According to PBE0-D3(BJ)//ωB97X-D3(BJ), the gas-phase dissociative electron attachment e⁻ + V(O)Et3 → V(O)Et2⁻ (rearranged) + C2H5 (remark: not checked against measurements) has a thermochemical onset at 0 K of 0.79 eV. According to r2SCAN+rVV10, a surface Hf atom (bonded to 6 O, and to O of the adsorbate; 1.4 Å below the adsorbate-free surface's top heavy atom; one of 2 alike) beside reacted EtCOOH (split into C3H5O2 (on Hf) and H (on O)) on clean (-111)-oriented monoclinic HfO2 surface (at a coverage of 0.76/nm²) (remark: other products may be lower) has a shortest Hf–O bond of 2.05 Å, a Hf-O bond length (max) of 2.20 Å and an interatomic distance of the Hf-O bond (substrate to adsorbate) of 2.16 Å. According to DD-PBE0 on HSE06 geometries, the gold–lithium complex (Au_{Si}–Li_{i}) in Si (charge 0, spin 1, about C3v symmetry, nucleus: Si with 4 Si at 2.36 Å, 5.95 Å from the atom with the most spin, mean of 6 alike) (remark: the ground state is unsure; the isotropic part lacks core polarization) has a ²⁹Si isotropic hyperfine coupling constant of -10.4 MHz and an axial component b of the ²⁹Si hyperfine tensor (A∥ = a + 2b) of -2.19 MHz. At the HSE06-D3(BJ)//r2SCAN+rVV10 with a ωB97M-V cluster correction level, the etch step (*O)3SiF + HF(g) → (*O)2SiF2 + *OH (HF breaking the Si-O back bond) on α-quartz SiO2(10-10) surface with 7.6 vicinal Si-OH groups per nm² (1.31 nm² slab model) (remark: not checked against measurements) shows a reactant adsorption energy (negative if bound) of -0.66 eV and an E_rxn (product minus isolated reactants) of -0.33 eV. According to r2SCAN+rVV10, the reaction In-O + HF → In-F + H-O of one molecule with one In-O bond in non-crystalline InGaZnO4 (at one typical 2.26 Å bond of the attacked InO6 unit, leaving-group O attached to 2 Zn and 2 In, its other bonds at 90°, 99° and 132° to this one) (remark: this method missed its lab check on reaction energies; a learned potential made the glass; other bonds change too; the search is unsure in glasses with a metal; the molecule falls apart with no barrier) has a reaction free energy ΔG (T = 25 °C, p = 1 bar for each gas) of 0.69 eV, a reaction free energy ΔG (T = 400 °C, p = 1 bar for each gas) of 1.28 eV and a reaction free energy ΔG (T = 900 °C, p = 1 bar for each gas) of 2.04 eV. At the GGA-PBEsol level, the step along [011] on the (100) surface of Ni (Fm-3m) (unreconstructed, one layer high, from the vicinal (11 -1 1) surface with terraces 13.5 Å wide, for the Ni atom with 10 neighbours within 2.94 Å) shows an outward displacement from the bulk position normal to the vicinal surface of 0.07 Å, an average change from bulk in the lengths of bonds to neighboring atoms of -0.1 %, a mean energy of the filled d states (EF set to zero) of -1.89 eV and an atomic magnetic moment of 0.67 Bohr magnetons. At the rev-vdW-DF2 level, the band of the antisymmetric C-H stretch of CH3 bonded to Si (6 modes per cell) at the reacting site after the step N-H* + SiMe3(NMe2) → N-SiMe3* + HNMe2 on β-Si3N4(10-10) (NH2: 4.5 nm⁻², NH: 4.5 nm⁻²) (A_cell = 1.3 nm²) (remark: the product may have lower forms) shows a d_avg of the bonds involved in the stretching mode of 1.103 Å. At the RPBE at r2SCAN's lattice level, N on O's site next to N on O's site in MgO (Fm-3m) (charge +3, C2v symmetry) shows a N-N bond distance at the defect site of 1.207 Å. According to r2SCAN+rVV10, polar orthorhombic (Pca21) Hf0.25Zr0.75O2 with Sc on 12.5% of the cation sites and compensating vacancies on 3.12% of the O sites (stress-free, one quasi-random Zr21Hf7Sc4O62 cell) has a volume/cation of 33.62 Å3 and a ⟨δ_polar⟩ of the anions from fluorite sites of 0.216 Å. According to RPBE//rev-vdW-DF2, Al(CH3)2Cl adsorbed on (111)-oriented, Al/Sc-terminated Al3Sc after prior adsorption of 8.6 Cl atoms per nm² (lateral cell area: 1.16 nm²) (remark: the same calculation in rev-vdW-DF2 missed its lab check on clean surfaces; an adsorbed state may be short-lived; it binds differently on the clean surface) has a change in adsorption energy relative to the clean surface (positive = weaker binding) of 0.78 eV. According to GGA-PBEsol, wurtzite GaN with Ca on 16.7% of the cation sites and Zr on 16.7% of the cation sites ((0001) film at 0% biaxial strain, one quasi-random Ga32Ca8Zr8N48 cell, uniform polarization reversal through the layered hexagonal structure) (remark: the same calculation in r2SCAN+rVV10 missed its lab check; real films switch at far lower fields) has an intrinsic switching field from the maximum slope of the energy path, forward of 23.7 MV/cm and a backward-switching intrinsic Ec, from the steepest gradient of the energy–polarization path of 25.2 MV/cm. At the r²SCAN level, the 11 O atoms (those within 4 Å of the defect) at an O vacancy (charge 0; the missing O was bonded to 4 In; nearest metals In at 1.4 Å, In at 2.0 Å, In at 2.4 Å, In at 2.5 Å and Zn at 3.3 Å) in In-Zn-O in the amorphous phase (In:Zn at. ratio 1:1) (remark: not checked against measurements; a learned potential made the glass) shows a mean O 1s ΔBE (initial state, same atoms, defective minus defect-free) of 0.11 eV. According to PBE0-D3(BJ)/SMD//B3LYP-D4, the cleavage of the Si-N bond in Si(NH2)2(OH)-NHSiH3 (a Si3N4 model cluster) by aqueous F⁻ (6 extra explicit H2O, [etchant] = 1 M, associative pathway) (remark: this method missed its lab check; the change with temperature is unreliable; ωB97M-V's Si-N barriers are far below those from measured etch rates) has a log10(k_Eyring/s⁻¹) per bond at 80 °C with 1 mol/L etchant of 4.3. According to RPBE//rev-vdW-DF2, the reaction AlH3(N(CH3)3)* → AlH2(N(CH3)3)* + H* on Al/Ni-terminated NiAl(110) precovered with 3.0 Me-amd per nm² (1.64 nm² cell, Me-amd: N,N'-dimethylacetamidinate) (remark: getting through the layer probably has a higher barrier; it binds differently on the clean surface; the clean surface's cell may differ in width) has a transition-state destabilisation relative to the clean surface, both energies referenced to the gas (positive = less stable) of 3.44 eV. At the HSE level, Ga on As's site next to Ga on As's site in zinc-blende GaAs (F-43m) (charge 0, spin 1, about Cs symmetry, nucleus: As with 4 Ga at 2.45 to 2.47 Å, 3.98 Å from the atom with the most spin) (remark: the ground state is unsure) shows a ⁷⁵As nuclear quadrupole coupling constant of -4.51 MHz, an EFG asymmetry parameter η of 0.87, a N↑ − N↓ in the atom's Voronoi cell of 0.050 electrons, a s-orbital spin population in the atom's PAW sphere of 0.002 electrons and an atomic p spin population ρp (PAW sphere) of 0.029 electrons. At the PBE0-D3(BJ)//ωB97X-D3(BJ) level, the gas-phase proton-transfer reaction WH2(CH3)4 + H2 → WH3(CH3)3 + CH4 (remark: the same calculation in ωB97M-V missed its lab check on activation energies) shows an enthalpy barrier at 298 K with respect to the free reactants on the singlet potential energy surface of 43.2 kJ mol⁻¹.